## C8H20N14Ni (P-1)
r2SCAN+rVV10 results
magnetization: 0.068 T

## MgPd4Au4 (I4/mmm)
r²SCAN results
K_0: 156 GPa

## LiBeSb (P63mc)
HSE results
calculated energy gap: 1.33 eV

## BaZnSn2S6 (C2/c)
r2SCAN+rVV10 results
Zn quadrupolar coupling magnitude: 22.4 MHz
highest Zn NQR frequency: 6.22 MHz
EFG V_zz (Sn): 15.7 ×10²¹ V/m²
η of the EFG at Sn: 0.94

## USr2Tl3S6 (C2/m)
r2SCAN+rVV10 results
shear modulus: 21.8 GPa
Young's modulus of elasticity: 55.6 GPa
Poisson's ratio: 0.28
ρ: 6.07 g/cc
bulk modulus B: 41.1 GPa
A_U: 0.70

## Ni4Cu2Si7 (C2/m)
r²SCAN results
DOS(E_F): 0.16 per eV per atom

## C10H11ClO2 (P-1)
r2SCAN+rVV10 shifted to the HSE06 gap results
refractive index at 589 nm for light polarized at 38° to a: 1.59
refractive index at 589 nm in a direction 47° from the b axis: 1.82
refractive index at 589 nm at 43° to the c axis: 2.04

## ReNiSrO6 (C2)
r2SCAN+U results
m_e*: 4.70 m0

## NbNa2KBr8 (P-1)
r2SCAN + spin-orbit coupling results
valence-band spin splitting: 0.00 meV
linear-in-k valence-band spin-splitting parameter: 0.00 eV Å
conduction-band spin splitting: 0.00 meV
spin-splitting parameter α of the conduction band: 0.00 eV Å

## BiCaO3 (Pnma)
r²SCAN results
wavelength of the dip in reflectivity: 420 nm
reflectance R(λ_dip): 9 %

## CaCu6Sb4 (P-6)
r²SCAN results
mean Bader atomic volume of calcium: 14.4 Å³
mean Bader atomic volume of copper: 14.2 Å³
mean Bader atomic volume of antimony: 25.7 Å³

## PtFeZr2Sb2 (I-42d)
r²SCAN results
K_0: 146 GPa

## Au4PdLa (P-6m2)
r²SCAN results
shear modulus: 32.8 GPa
Young's modulus of elasticity: 90.6 GPa
Poisson's ratio: 0.38
ρ: 14 g/cc
bulk modulus B: 127 GPa
A_U: 0.53

## Mn17Y2C3 (R3)
r²SCAN results
resistivity–mean free path product along the worst axis: 49.6 ×10⁻¹⁶ Ω m²
transport spin polarization: 13 %

## Na4TlCl5 (Immm)
HSE results
calculated energy gap: 3.81 eV

## fluorite CdF2 (Fm-3m)
r²SCAN results
mean atoms-in-molecules (AIM) charge on Cd: 1.53 e
mean atoms-in-molecules (AIM) charge on F: -0.77 e

## UHgK2Cl6 (R3)
r2SCAN+U shifted to the HSE06 gap results
direct-transition absorption onset at α = 1 × 10⁴ cm⁻¹: 3.34 eV
calculated energy difference ΔE (absorption onset minus band gap): 0.41 eV
direct-transition absorption onset at α = 10 × 10⁴ cm⁻¹: 4.60 eV
589 nm absorption coefficient due to k-conserving transitions: 0.00 per μm
photovoltaic efficiency limit of a 0.5 μm film from direct optical transitions: 1.4 %

## C34H30N4S2 (P-1)
r²SCAN results
r2SCAN gap without SOC: 0.31 eV

## C15H14Br2O4 (P-1)
r2SCAN+rVV10 shifted to the HSE06 gap results
refractive index nearly perpendicular to (100) at a wavelength of 589 nm: 1.65
refractive index at 589 nm at 26° to the c axis: 1.83
refractive index at 589 nm in a direction 40° from the b axis: 2.17

## Mg8In2Sb (C2/m)
r²SCAN results
R(450 nm): 80 %
R(550 nm): 78 %
R(633 nm): 78 %
R(650 nm): 79 %

## Mg4YS5 (I4/mmm)
r²SCAN results
unscreened Drude plasma energy: 2.94 eV
lowest bare plasma energy over all polarisations: 0.56 eV
position of the lowest plasmon resonance: 1.56 eV
interband absorption edge: 1.01 eV
optical transparency window width ΔE above the plasmon: 0.05 eV
solar absorptance α_s (opaque): 73 %

## Pt4TaHf (C2/m)
r²SCAN results
ħω_p: 4.71 eV
Fermi velocity v_F (rms): 7.34 ×10⁵ m/s
ρλ: 16.9 ×10⁻¹⁶ Ω m²
min. plasma freq.: 3.92 eV
maximum Drude plasma frequency: 5.07 eV
ρ_0λ along the best axis: 14.3 ×10⁻¹⁶ Ω m²

## SnPdPt2 (I-4m2)
r²SCAN results
E_f: -0.36 eV/atom

## KCa3C4O12 (R32)
r²SCAN results
magnetic moment: 0.05 μ_B/atom

## Zr2Cu3Al (P63/mmc)
r²SCAN results
ħω_p: 3.74 eV
Fermi velocity v_F (rms): 3.53 ×10⁵ m/s
ρλ: 13.6 ×10⁻¹⁶ Ω m²
min. plasma freq.: 3.67 eV
maximum Drude plasma frequency: 3.87 eV
ρ_0λ along the best axis: 12.8 ×10⁻¹⁶ Ω m²

## GaRu5Nb2Si2 (P4/mbm)
r²SCAN results
R(450 nm): 51 %
R(550 nm): 49 %
R(633 nm): 54 %
R(650 nm): 54 %

## Ba2ScWO6 (R-3m)
r2SCAN+U results
shear modulus: 55.3 GPa
Young's modulus of elasticity: 149 GPa
Poisson's ratio: 0.35
ρ: 7.22 g/cc
bulk modulus B: 163 GPa
A_U: 2.8

## PbS2C2N2 (C2/c)
r2SCAN+rVV10 results
formation energy relative to the convex hull: 250 meV per atom
E_coh: 4.85 eV/atom
ρ: 4.18 g/cc
E_form (SOC): 0.090 eV/atom
experiment: density 3.82 g/cm³ (given as specific gravity), formation enthalpy 27.5 kcal/mol, or 0.17 eV/atom (298 K)

## SnGa3Ba (I4mm)
r²SCAN results
Ba 5d projected DOS at the Fermi level (states/eV per Ba atom): 0.16
Ga 4s projected DOS at the Fermi level (states/eV per Ga atom): 0.069
Ga 4p projected DOS at the Fermi level (states/eV per Ga atom): 0.19
Sn 5s projected DOS at the Fermi level (states/eV per Sn atom): 0.020
Sn 5p projected DOS at the Fermi level (states/eV per Sn atom): 0.14

## Ir2LaSi4 (Pnma)
r²SCAN results
D(E_F) with spin-orbit interaction: 0.20 per eV per atom
cohesive energy including spin-orbit coupling: 5.79 eV/atom

## triple perovskite Ir2Ba3NaO9 (P63/mmc)
r2SCAN shifted to the HSE06 gap results
index of refraction at 589 nm for light polarized perpendicular to the c-axis: 2.40
c-axis refractive index at 589 nm: 1.84

## Ti2CrPt2CuAl2 (P-4m2)
r²SCAN results
remark: metallic, and in good metals electrons carry most of the heat
B/G ratio: 2.15
longitudinal sound velocity v_L: 5.59 km/s
S-wave velocity V_S: 3.00 km/s
mean sound speed: 3.35 km/s
Debye temperature θ_D: 413 K
minimum lattice contribution to the thermal conductivity: 1.1 W/m-K